tetragonal palladium sulfide, start: HSE06 | GW (G0W0 from HSE06) | calculated energy band gap 1.0 eV [measured: band gap 1.6 eV (approximate, n-type)]
ullmannite-type BiIrS | QSGW | calculated energy band gap 1.2 eV
orthorhombic Mg<sub>7</sub>Cd<sub>2</sub>O<sub>9</sub> (space group Immm) | HSE06 hybrid DFT | calculated energy band gap 4.1 eV
tetragonal K<sub>4</sub>Li<sub>2</sub>CaSiAs<sub>4</sub> (space group I-42m) | r2SCAN+rVV10 | calculated energy band gap 1.2 eV
cubic K<sub>3</sub>Cu<sub>3</sub>Nb<sub>2</sub>O<sub>2</sub>Te<sub>6</sub> (space group I2<sub>1</sub>3) | HSE06 hybrid DFT | calculated energy band gap 2.0 eV
monoclinic SbS<sub>2</sub> (space group C2/m) | HSE06 hybrid DFT | calculated energy band gap 1.8 eV
ZrPdSb (space group Pnma) | r2SCAN meta-GGA | calculated energy band gap 0.0 eV
trigonal Zr<sub>5</sub>Tl<sub>4</sub>C<sub>4</sub> (space group P-3m1) | r2SCAN meta-GGA | calculated energy band gap 0.0 eV
orthorhombic Sc<sub>8</sub>Zr<sub>4</sub>Co<sub>2</sub>Ru<sub>3</sub>Al (space group Immm) | r2SCAN meta-GGA | calculated energy band gap 0.0 eV
monoclinic NaGeSiN<sub>3</sub> (space group Cc) | HSE06 hybrid DFT | calculated energy band gap 3.4 eV
orthorhombic LaMnTi<sub>2</sub>O<sub>6</sub> (space group Pmc2<sub>1</sub>) | r2SCAN meta-GGA | calculated energy band gap 0.2 eV
orthorhombic LiMgTeBr (space group Pca2<sub>1</sub>) | HSE06 hybrid DFT | calculated energy band gap 3.7 eV
GdTaO4 (space group P2/c) | HSE06 hybrid DFT | calculated energy band gap 5.7 eV
tetragonal AgCu<sub>15</sub>InB<sub>15</sub>S<sub>32</sub> (space group P-4) | B3LYP | calculated energy band gap 3.5 eV
rhombohedral CaMg<sub>4</sub>Te<sub>5</sub> (space group R-3m) | HSE06 hybrid DFT | calculated energy band gap 1.4 eV
CaTe2O7 (space group P3121) | r2SCAN meta-GGA | calculated energy band gap 0.9 eV